A surface Cu atom (bonded to 9 Cu, and to C of the adsorbate; 0.1 Å above the adsorbate-free surface's top heavy atom; one of 3 alike) beside intact adsorbed ScCp3 on pristine copper (111) substrate (θ = 1.14 nm⁻²) was studied in PBEsol ΔSCF on r2SCAN+rVV10 geometries (remark: its lab check passed, but had no case like this; partly dissociated, with a bond stretched by over 18%), where its Cu 2p3/2 core-level binding energy relative to E_F (calibrated against one experimental peak) equals 932.70 eV and its Cu 2p3/2 relative binding energy (substrate line set to zero) equals -0.11 eV.

Within r2SCAN+rVV10, the reaction O-SiH2I* + OH → O-SiHI* + H2O (hydrogen abstraction by a radical; following O-H* + SiH2I2 → O-SiH2I* + HI; the grafted Si is bonded to one O of the surface) on hydroxylated α-cristobalite SiO2(101) (single silanols, 4.9 OH/nm²) (1.63 nm² surface cell) (remark: the saddle may be that of another motion; charges from the smooth valence density) is found to have a Bader partial charge q of the Si reaction center in the transition state of 2.68 e, a Bader partial charge q of the H reaction center in the transition state of -0.62 e and a Bader partial charge q of the O reaction center in the transition state of -0.63 e.

The Y_Zr-C_O complex in m-zirconium(IV) oxide (charge +3, at a 3-fold site of O, C1 symmetry, local vibrational mode: the highest of 3, mainly a stretch of O-C) was studied in HSE06 at r2SCAN's lattice (remark: its lab check passed, but had no case like this), where its ω_harm equals 1366 1/cm.

The Si-O pair (Si on Al's site and O off-centre on a vacant Ni site) in nickel monoaluminide in Pm-3m (CsCl structure, 108-atom host supercell, relaxed distance 4.56 Å, ideal site distance 4.75 Å, no common host neighbors, O with 4 Al and 1 Ni neighbors) was studied in DFT (r2SCAN), where its d_min(O-Al) equals 1.96 Å and its offset Δr(O) from the lattice site equals 1.17 Å.

A Fe_Hf center in zircon-type hafnium(IV) silicate (charge -1, spin 5/2, about D2d symmetry, nucleus: Si with 4 O at 1.61 to 1.64 Å, 2.99 Å from the atom with the most spin, mean of 2 alike) was studied in hybrid DFT (HSE06) (remark: the isotropic part lacks core polarization), where its smallest-magnitude principal value of the ²⁹Si hyperfine tensor equals 0.17 MHz, its ²⁹Si principal hyperfine coupling constant (intermediate in magnitude) equals 1.56 MHz and its ²⁹Si principal hyperfine coupling constant of largest magnitude equals 1.88 MHz.

HCHO(ad) → HCO(ad) + H(ad) on EtCp/Ru(0001) (EtCp precoverage 1.9 × 10¹⁴ cm⁻²) (1.59 nm² surface supercell) was studied in r2SCAN+rVV10//rev-vdW-DF2 (remark: the same calculation in rev-vdW-DF2 missed its lab check on clean surfaces' barriers), where its activation barrier relative to the adsorbed reactant equals 0.12 eV.

Within PBEsol on HSE06 geometries, a Rh_i center in 4H-carborundum (4H polytype, charge +1, spin 1, about C3v symmetry, nucleus: C with 4 Si at 1.85 to 2.04 Å and 1 Rh at 2.19 Å, 2.19 Å from the atom with the most spin, mean of 3 alike) (remark: the ground state is unsure) is found to have a ¹³C Fermi contact term a of 12.3 MHz, a dipolar ¹³C hyperfine coupling constant T (A∥ = a_iso + 2T) of 2.97 MHz and a net spin within the atom's Voronoi cell of 0.052 electrons.

intermediate 1 in the scission of the In-Sb bond of InSb (cluster model In(OH)2(H2O)-SbH2) by HBr in an aqueous medium (3 further explicit waters, etchant at 1 mol/L, its parts already together, a path on which the metal first binds the new group; at this point: with the bond whole and a new group other than water on the metal) was studied in ωB97M-V/SMD//B3LYP-D4, where its bond order (Wiberg) of the In–Sb linkage to the departing fragment equals 0.99, its IAO charge on the central In atom equals 1.03 e, its IAO charge on the leaving Sb equals 0.15 e and its In–Br Wiberg index for the newly created bond equals 0.72.

wurtzite-type AlN with magnesium substituted on 16.7% and zirconium on 16.7% of the cation sites ((0001) film, +2% biaxial strain, one Al32Mg8Zr8N48 SQS, lowest-barrier unconstrained switching path found, 48 f.u.) was studied in r2SCAN+rVV10 (remark: not checked against measurements), where its activation barrier for ferroelectric switching equals 52.0 meV per formula unit.

Within r2SCAN on HSE06 geometries, the N_O-Mg_Al complex in sapphire (aluminum(III) oxide) (charge +1, spin 1/2, about C1 symmetry, nucleus: Al with 5 O at 1.86 to 1.96 Å and 1 N at 2.06 Å, 2.06 Å from the atom with the most spin) (remark: the isotropic part lacks core polarization) is found to have a ²⁷Al isotropic hyperfine coupling constant of -18.5 MHz and a ²⁷Al anisotropic hyperfine constant b (A∥ = a + 2b) of 1.04 MHz.

Within harmonic transition-state theory on optB88-vdW//rev-vdW-DF2, the H abstraction step Mo(N(CH3)2)4* → Mo(CH3NCH2)(N(CH3)2)3* + H* on molybdenum(110) at a NH precoverage of 9.1 nm⁻² (1.75 nm² surface supercell) (remark: the same calculation in rev-vdW-DF2 missed its lab check on clean surfaces' barriers; the layer has a lower arrangement that the search missed; the layer rearranges into a higher form than its reference, and a lower one may exist; may be too fast, as any rise to the separated fragments isn't counted) is found to have a log10 of the reactive uptake coefficient at 300 °C, excluding site blocking by the layer of -4.0.

Within DFT (r2SCAN), an O atom (bonded to 2 In, 1 Ga and 1 Zn; 3.74 Å from the defect) at interstitial H (charge -1; as H on metal; nearest metals In at 1.9 Å, In at 2.0 Å, In at 3.0 Å, Zn at 3.5 Å and Zn at 3.6 Å) in a-InGaZnO (In:Ga:Zn = 2:1:3) (remark: such values missed their lab check; a learned potential made the glass; usually not the lowest form at this charge; includes a lasting rearrangement of the glass) is found to have a C_Q (e²qQ/h) of ¹⁷O of -1.76 MHz and a η_Q of 0.57.

Within rev-vdW-DF2 on r2SCAN+rVV10 geometries, the reaction Si-CH3 + H2S → Si-SH + CH4 of one molecule with one Si-CH3 bond in organosilicate glass (SiCOH) with one methyl group to each Si (modelled as Si22C22O33H66) (at one 1.84 Å bond picked as typical, with the attacked Si bonded to O at 1.63, O at 1.63, O at 1.63 and C at 1.84 Å, and the leaving C to 3 H and 1 Si at angles of 111°, 111° and 111° to the bond) (remark: barely checked against measurements; the glass is a bond-switching model; probably about 0.2 eV too low, to judge by coupled cluster on molecules) is found to have a relative TS energy ΔE_TS (w.r.t. the gas-phase reactant and guest-free glass) of 2.39 eV and an energy barrier relative to the most stable pre-reaction complex at the bond of 2.37 eV.

Within ωB97M-V//ωB97X-D3(BJ), the homogeneous gas-phase protolytic reaction between CrO2Cl2 and CH3OH producing CrO2(CH3O)Cl and HCl is found to have an Eckart tunnelling correction κ for the highest-energy TS at 100 °C of 1.6, an Eckart tunnelling correction κ for the highest-energy TS at 200 °C of 1.3, an Eckart tunnelling correction κ for the highest-energy TS at 300 °C of 1.2 and an Eckart tunnelling correction κ for the highest-energy TS at 400 °C of 1.2.

Within r2SCAN+rVV10, a surface C atom (bonded to 3 H, and to F of the adsorbate; 2.5 Å above the adsorbate-free surface's top heavy atom) beside reacted ClF3 (split into ClF (with no bond to the surface), CH3F (with CH3 from the slab, with no bond to the surface) and F (on Si)) on Si(111), with one CH3 on each top Si atom (coverage 0.87 per nm²) (remark: other products may be lower) is found to have a d_C-H of 1.09 Å and a carbon–fluorine bond distance to the adsorbate of 1.41 Å.

Within PBEsol on r2SCAN+rVV10 geometries, an unsupported (001) nanosheet comprising 6 cationic layers of antipolar Pbca-Hf0.5Zr0.5O2 (indices for lattice parameters 10.0, 5.2 and 5.1 Å, cation planes alternately Hf and Zr, ε_biaxial = -3%, pristine surfaces) (remark: not checked against measurements; it may have no barrier to the lower form; only metastable) is found to have a surface formation energy (mean of both faces, relative to the equally strained crystal) of 1.76 J/m2, an energy with respect to strain-free monoclinic bulk (P21/c) of 579.4 meV per cation and an abs(E_vac(top face) − E_vac(bottom face)) of 0.00 eV.

An N atom (in C4H12N2Si; bonded to 2 C and Si) of reacted SiH2(NMe2)2 (split into C4H12N2Si (on Ir and O), H (on O) and H (on Ir)) on Ir(111) with a quarter monolayer of O adsorbed at fcc hollows in a (2×2) pattern (θ = 0.98 nm⁻²) was studied in r2SCAN+rVV10 (remark: other products may be lower), where its d_N-C equals 1.45 Å, its d_N-Si equals 1.71 Å and its vertical distance above the highest heavy atom of the adsorbate-free surface equals 2.4 Å.

untwisted (0°) bilayer GaSe under in-plane interlayer translation from AbbA BccB to AbbA CaaC (biaxial strain of -4%, stacking sequence read from the bottom up, capital letters denote anions) was studied in optB86b-vdW (remark: not checked against measurements; sensitive to the choice of valence shells), where its interlayer binding energy E_b equals 19.14 meV/Å², its barrier to relative in-plane translation of the layers equals 11.66 meV per unit cell, its interlayer sliding barrier per unit area equals 1.026 meV/Å² and its maximum interlayer shear stress equals 247 MPa.

A Ge_Cd center in zinc-blende cadmium(II) telluride (charge +2, atom: Te with 1 Ge at 2.66 Å and 3 Cd at 2.98 Å, 2.7 Å from the defect) was studied in HSE06 ΔSCF on r2SCAN geometries (remark: such values missed their lab check, which had only other elements), where its Te 3d binding energy shift with respect to the pristine bulk equals 1.14 eV.

A Mo_i center in wurtzite gallium mononitride (charge +1, spin 1/2, about C3v symmetry, nucleus: N with 4 Ga at 1.93 to 2.07 Å and 1 Mo at 2.36 Å, 2.36 Å from the atom with the most spin, mean of 3 alike) was studied in DD-PBE0 on HSE06 geometries, where its ¹⁴N isotropic hyperfine coupling constant equals -2.92 MHz, its dipolar hyperfine coupling T of ¹⁴N (A∥ = A_iso + 2T) equals 0.55 MHz, its quadrupolar coupling constant C_Q for nitrogen-14 equals 0.55 MHz and its net spin within the atom's Voronoi cell equals 0.009 electrons.

The etch step (*C)CH3 + H(g) → *C• + CH4(g) (H• breaking the last C-C back bond; once the site has reacted with 2 H2) on diamond(100)-(2×1), with one H on each dimer atom (1.01 nm² cell) was studied in transition-state theory on ωB97M-V//r2SCAN+rVV10 (remark: r2SCAN+rVV10 missed its lab check on barriers; semilocal DFT tends to lower or remove radicals' barriers), where its base-10 logarithm of the forward rate per unoccupied site in s⁻¹, from the gas at 1 Torr, 25 °C equals -6.7, its base-10 logarithm of the forward rate per unoccupied site in s⁻¹, from the gas at 1 Torr, 250 °C equals -1.4 and its base-10 logarithm of the forward rate per unoccupied site in s⁻¹, from the gas at 1 Torr, 600 °C equals 1.4.

Within DFT (r2SCAN), an O atom (bonded to 1 In and 3 Ga; 2.94 Å from the defect) at an O vacancy (charge 0; the missing O was bonded to 1 In and 2 Ga; nearest metals Ga at 1.8 Å, In at 1.8 Å, Ga at 2.6 Å, Ga at 3.3 Å and Ga at 3.3 Å) in amorphous In-Ga-Zn oxide (In:Ga:Zn = 1:4:1) (remark: not checked against measurements; a learned potential made the glass; with the core hole its sign may differ) is found to have an initial-state chemical shift of the O 1s binding energy from its mean in the defect-free film of 0.00 eV and an initial-state ΔBE(O 1s) vs. the same atom without the defect of 0.02 eV.

The reaction SiCl4(g) → SiCl3* + Cl* (dissociative adsorption; SiCl3 goes to the Ge rest atom and Cl to the Ge adatom) at an adatom and the nearest rest atom (bare Ge and bare Ge) on clean Ge(111)-(2×2) adatom reconstruction (surface cell area 1.66 nm²) was studied in rev-vdW-DF2//r2SCAN+rVV10 (remark: not checked against measurements), where its adsorption energy prior to reaction, negative for binding equals -0.44 eV and its overall reaction energy, from the separated reactants to the product equals -1.04 eV.

Within optB88-vdW//rev-vdW-DF2, AlH(CH3)2 adsorbed on Al-terminated θ-CuAl2(001) precovered with 3.8 (Cp) per nm² (1.83 nm² surface supercell) (remark: the same calculation in rev-vdW-DF2 missed its lab check on clean surfaces; the surface itself rearranges; an adsorbed state may be short-lived; the search may have missed a lower arrangement of the layer; the clean surface's cell may differ in width; it binds differently on the clean surface) is found to have a change in adsorption energy relative to the clean surface (positive = weaker binding) of 0.63 eV.